C14H18MgO (space group C2/c) was studied in r2SCAN+rVV10, where its O quadrupolar coupling constant C_Q (absolute value) equals 12.2 MHz and its highest O NQR frequency equals 3.35 MHz.
TaNbVMo (space group Imm2) was studied in r2SCAN meta-GGA, where its Nb quadrupolar coupling constant C_Q (absolute value) equals 19.1 MHz, its highest Nb NQR frequency equals 3.15 MHz, its main component V_zz of the EFG tensor at V equals -0.53 ×10²¹ V/m², its asymmetry parameter η of the V EFG tensor equals 0.84, its V quadrupolar coupling constant C_Q (absolute value) equals 0.661 MHz and its highest V NQR frequency equals 0.131 MHz.
Within r2SCAN meta-GGA, Ni3CuGe (nickel copper germanide) (space group Cmcm) is found to have a Ge quadrupolar coupling constant C_Q (absolute value) of 10.8 MHz and a highest Ge NQR frequency of 1.79 MHz.
Au2Ge2Bi (space group I4/mmm) was studied in r2SCAN meta-GGA, where its Bi quadrupolar coupling constant C_Q (absolute value) equals 259 MHz and its highest Bi NQR frequency equals 43.2 MHz.
Within r2SCAN meta-GGA, ScAuBaSe2S (space group Cmcm) is found to have a S quadrupolar coupling constant C_Q (absolute value) of 6.40 MHz and a highest S NQR frequency of 3.48 MHz.
BiCuO5As (space group P-1) was studied in r2SCAN+U, where its Cu quadrupolar coupling constant C_Q (absolute value) equals 102 MHz, its highest Cu NQR frequency equals 52.2 MHz, its main component V_zz of the EFG tensor at As equals -2.75 ×10²¹ V/m², its asymmetry parameter η of the As EFG tensor equals 0.71, its As quadrupolar coupling constant C_Q (absolute value) equals 20.7 MHz and its highest As NQR frequency equals 11.2 MHz.
HfPd5Ge (hafnium palladium germanide) (space group P4/mmm) was studied in r2SCAN meta-GGA, where its Ge quadrupolar coupling constant C_Q (absolute value) equals 6.11 MHz and its highest Ge NQR frequency equals 1.02 MHz.
intermetallic SrCu2Zn4 (space group I4/mmm) was studied in r2SCAN meta-GGA, where its Cu quadrupolar coupling constant C_Q (absolute value) equals 8.84 MHz, its highest Cu NQR frequency equals 4.42 MHz, its main component V_zz of the EFG tensor at Zn equals 2.58 ×10²¹ V/m², its asymmetry parameter η of the Zn EFG tensor equals 0.73, its Zn quadrupolar coupling constant C_Q (absolute value) equals 7.60 MHz and its highest Zn NQR frequency equals 2.10 MHz.
Within r2SCAN meta-GGA, intermetallic Mn2CoRu (space group P4/mmm) is found to have a Co quadrupolar coupling constant C_Q (absolute value) of 15.9 MHz, a highest Co NQR frequency of 3.41 MHz, a main component V_zz of the EFG tensor at Ru of -0.91 ×10²¹ V/m², an asymmetry parameter η of the Ru EFG tensor of 0.00, a Ru quadrupolar coupling constant C_Q (absolute value) of 10.1 MHz and a highest Ru NQR frequency of 3.04 MHz.
Within r2SCAN meta-GGA, Li4SrN2 (lithium strontium nitride) (space group I41/amd) is found to have a N quadrupolar coupling constant C_Q (absolute value) of 0.297 MHz and a highest N NQR frequency of 0.288 MHz.
CaLaCu2Ge4 (calcium lanthanum copper germanide) (space group Amm2) was studied in r2SCAN meta-GGA, where its La quadrupolar coupling constant C_Q (absolute value) equals 26.5 MHz and its highest La NQR frequency equals 5.52 MHz.
Within r2SCAN meta-GGA, BaLa2F8 (barium lanthanum fluoride) (space group C2/m) is found to have a La quadrupolar coupling constant C_Q (absolute value) of 30.0 MHz and a highest La NQR frequency of 6.32 MHz.
Ba2Zr6BBr17 (space group I4/m) was studied in r2SCAN+rVV10, where its B quadrupolar coupling constant C_Q (absolute value) equals 0.045 MHz and its highest B NQR frequency equals 0.023 MHz.
Within r2SCAN+U+rVV10, K3Na8Fe(NO3)2(SO4)6·6H2O (space group R-3) is found to have a S quadrupolar coupling constant C_Q (absolute value) of 5.32 MHz and a highest S NQR frequency of 2.67 MHz.
Within r2SCAN+rVV10, KEuBr3 (potassium europium bromide) (space group Cmcm) is found to have a Eu quadrupolar coupling constant C_Q (absolute value) of 65.0 MHz and a highest Eu NQR frequency of 18.2 MHz.
Within r2SCAN meta-GGA, intermetallic MgPdAu6 (space group P-6m2) is found to have a Pd quadrupolar coupling constant C_Q (absolute value) of 10.3 MHz and a highest Pd NQR frequency of 3.09 MHz.